Calculated properties

TiNbTa8Mo2 (P-1) was studied in OFR2 (remark: doubtful: it includes the strain energy of another functional's geometry), where its energy of mixing from NbTa4Mo and TiTa4Mo in the C2/m structure equals 1.335 meV/atom.